Computed values

The reaction Si-O + HCl → Si-Cl + H-O of one molecule with one Si-O bond in Si₃₀B₈O₇₂ glass (a borosilicate with cation ratio B:Si = 4:15) (one typical bond, r = 1.61 Å, θ(Si–O–Si) = 144°, nearest neighbors of attacked Si: 4 O, of leaving O: 2 Si) was studied in rev-vdW-DF2 on r2SCAN+rVV10 geometries (remark: not checked against measurements; the glass is a bond-switching model), where its energy of the molecule beside the bond before it reacts (relative to the free gas and the empty glass) equals -0.39 eV.
A Cl atom (bonded to Si of the surface) of reacted BCl3 (split into BCl2 (on N) and Cl (on Si)) on bare β-Si3N4(10-10) (coverage 0.76 per nm²) was studied in r2SCAN on r2SCAN+rVV10 geometries (remark: other products may be lower), where its Bader charge of Cl (ground state) equals -0.76 e, its Bader charge of Cl (with the core hole, counting its charge) equals 0.03 e and its adsorbate's gain of Bader electrons with the core hole (which overstates the charge transfer) equals 0.21.
A C atom (bonded to 3 H and Ga, and to Co of the surface) of intact adsorbed GaMe3 on adsorbate-free Co(0001) (adsorption density 1.19 nm⁻²) was studied in r2SCAN ΔSCF on r2SCAN+rVV10 geometries (remark: not checked against measurements; at best metastable, as a reacted form is lower), where its core-level C 1s binding-energy shift (relative to C bonded to 3 H and Ga in gaseous GaMe3, after adding the adsorbate-free surface's work function) equals -1.59 eV, its initial-state part of the C 1s shift (relative to C bonded to 3 H and Ga in gaseous GaMe3, after adding the adsorbate-free surface's work function) equals 1.33 eV and its final-state (screening) part of the C 1s shift (relative to C bonded to 3 H and Ga in gaseous GaMe3, after adding the adsorbate-free surface's work function) equals -2.92 eV.
An atomic S adsorbate on the (0001)-oriented surface of hexagonal ruthenium (Ru) (space group P6₃/mmc, #194) (close-packed A step with fourfold microfacet, stepped (01-19) without reconstruction (A and B steps alternate, average terrace width 10.5 Å), S* in a terrace-center fcc hollow, 3-fold coordinated by terrace Ru, 8.1 Å of step per S*) was studied in DFT-PBEsol, where its height above the unrelaxed terrace equals 1.71 Å and its shortest S-Ru distance equals 2.31 Å.
Within DFT-r2SCAN, an O atom (bonded to 2 In and 2 Ga; 3.71 Å from the defect) at an O vacancy holding one H (charge +1; as H on metal; the missing O was bonded to 1 In and 3 Ga; nearest metals Ga at 1.9 Å, Ga at 1.9 Å, Ga at 2.2 Å, In at 2.3 Å and Ga at 3.4 Å) in non-crystalline In-Ga oxide of metal composition In:Ga = 1:2 (remark: such values missed their lab check; a learned potential made the glass) is found to have a quadrupole coupling C_Q of ¹⁷O of -2.61 MHz and a field-gradient asymmetry η of 0.64.
An F atom (bonded to Xe, and to Zr of the surface) of intact adsorbed XeF2 on bare monoclinic ZrO2(-111) (coverage 0.75 per nm²) was studied in r2SCAN on r2SCAN+rVV10 geometries (remark: at best metastable, as a reacted form is lower; less sure, as electrons probably drifted into a level that the hole pulls down), where its Bader charge of F (with the core hole, counting its charge) equals -0.02 e and its adsorbate's gain of Bader electrons with the core hole (which overstates the charge transfer) equals 0.35.
An O atom (bonded to 4 In; 3.67 Å from the defect) at interstitial H (charge -1; as a hydroxyl; nearest metals In at 2.4 Å, In at 2.7 Å, In at 2.7 Å, In at 3.3 Å and In at 3.4 Å) in amorphous In-Zn oxide (In:Zn = 2:1) was studied in HSE06 on r2SCAN geometries (remark: such values missed their lab check; a learned potential made the glass; it may ionize in a larger cell; metals trap two of the electrons, and in HSE06 such forms are almost never as stable as charge +1), where its quadrupole coupling C_Q of ¹⁷O equals -2.06 MHz.
a complex of hydrogen with silicon-site nitrogen close to where Si₄O₅N₂ meets (001)-oriented Si (d_int = 7.3 Å (in Si, from interface #1)) was studied in HISS (remark: one site in one model; not checked against measurements), where its binding energy (positive if bound) relative to a free H atom (charge +1 before and after) equals 2.59 eV.
A Ga atom (bonded to 4 O at 1.84 to 1.90 Å) (the higher in coupling of 2 such) in non-crystalline Ga-Zn oxide of metal composition Ga:Zn = 5:1 (quenched sample no. 7, free of defects) was studied in DFT-r2SCAN (remark: such values missed their lab check; a learned potential made the glass; the sign means little, as η is near 1), where its quadrupole coupling C_Q of ⁷¹Ga equals 17.5 MHz and its field-gradient asymmetry η equals 0.94.
the third intermediate in the aqueous cleavage of the Si-O bond of SiF3-OSn(OH)3 (a cluster model of a silicate of Sn) by H3PO4 (3 further explicit waters, etchant at 1 mol/L, associative path; at this point: adduct) was studied in ωB97M-V/SMD//B3LYP-D4, where its Si-O Wiberg bond order (bond to the leaving group) equals 0.47, its intrinsic atomic orbital charge on the central Si equals 1.96 e and its intrinsic atomic orbital charge on the leaving O equals -0.84 e.
Within DFT-PBEsol, the band of the symmetric C-H stretch of CH3 bonded to Si (3 modes per cell) at the reacting site after the step SiMe3(NMe2) → SiMe3* + NMe2* on adsorbate-free InP(110) (cell covering 1.5 square nanometres) (remark: the product may have lower forms) is found to have a mean length of the stretching bonds of 1.105 Å.
Within r2SCAN+rVV10 on rescaled rev-vdW-DF2 geometries, Cu(111) with subsurface interstitial F (3 F* per cell, areal density 5.9 nm⁻², weakest-binding one moved to its minimum-energy site 2.15–4.3 Å under the surface, other F* staying adsorbed) (remark: the same calculation in rev-vdW-DF2 missed its lab check on pure metals; a host atom moved far off its site; metastable, as a structure with a displaced host atom lies lower) is found to have an energy relative to F on the surface of 3.06 eV.
Within DFT-HSE06, Cd_Pb in rhombohedral PZT 50/50 (Pb₂ZrTiO₆) (space group R3m, #160) (3a site, CN = 9 (O), d_avg = 2.77 Å) (remark: this charge state isn't settled) is found to have a distance from the Cd atom to its nearest neighbour, O (charge 0) of 2.30 Å, a displacement of the Cd atom from the lattice site (charge 0) of 0.37 Å, a distance from the Cd atom to its nearest neighbour, O (charge -1) of 2.47 Å, a displacement of the Cd atom from the lattice site (charge -1) of 0.08 Å, a distance from the Cd atom to its nearest neighbour, O (charge -2) of 2.86 Å and a displacement of the Cd atom from the lattice site (charge -2) of 0.28 Å.
Within ωB97M-V/C-PCM//B3LYP-D4, the aqueous cleavage of the Ge-O bond of Ge(OH)-OGeOH (a cluster model of GeO) by HF with H3O⁺ (3 further explicit waters, etchant at 1 mol/L, its parts already together, associative path) (remark: this method missed its lab check; the change with temperature is unreliable) is found to have a log10 of the Eyring rate per bond in s⁻¹ (80 °C, 1 mol/L of preassociated etchant) of 8.9.
A nearest-neighbor Si_Hf–Oᵢ pair in orthorhombic hafnium oxide (HfO₂) (space group Pca2₁, #29) (charge +1, C1 symmetry, local vibrational mode: the only one, mainly a stretch of O-O) was studied in HSE06 at r2SCAN's lattice (remark: its lab check passed, but had no case like this), where its harmonic wavenumber equals 1286 cm-1.
Within optB88-vdW//rev-vdW-DF2, N2H4 adsorbed on Ir(211) precovered with 1.6 (Cp) per nm² (1.82 nm² cell) (remark: the same calculation in rev-vdW-DF2 missed its lab check on clean surfaces; the clean surface's cell may differ in width) is found to have a change in adsorption energy from the clean surface (positive if weaker) of 0.44 eV.